With r2SCAN+rVV10, we obtain for a Sb-for-Te substitution in S₂SeSn₂Te [P3m1] (at a (0001) biaxial strain of -0.75% (ordered structure's axes), site fraction 1/4) a density of states within about 0.4 eV of the Fermi energy of 0.232 states/eV per atom.
With DFT-PBEsol, we obtain for NiCuZn2 [Pmmm] (under -2.4% of biaxial strain in the (010) plane ({001} on the underlying tetragonal axes)) a density of states within about 0.4 eV of the Fermi energy of 0.390 states/eV per atom.
Calculations on HfW₄Zr [F-43m] with DFT-PBE yield a density of states within about 0.4 eV of the Fermi energy of 0.478 states/eV per atom.
Calculations on an O-for-N substitution (next to 3 Hf and 3 Nb) in HfN₄Nb₂Ta [P3m1] (substitution level 1/16) with DFT-PBE yield a density of states within about 0.4 eV of the Fermi energy of 0.249 states/eV per atom.
With DFT-r2SCAN, we obtain for Mg10InAs [Amm2] a density of states within about 0.4 eV of the Fermi energy of 0.371 states/eV per atom.
With DFT-r2SCAN, we obtain for As₂BaCuZn [I-4m2] a density of states within about 0.4 eV of the Fermi energy of 0.399 states/eV per atom.
Calculations on N₈Nb₇Ta [Pmm2] with DFT-r2SCAN yield a density of states within about 0.4 eV of the Fermi energy of 0.175 states/eV per atom.
With TPSS, we obtain for N₃NbTi₂ [I4/mmm] a density of states within about 0.4 eV of the Fermi energy of 0.435 states/eV per atom.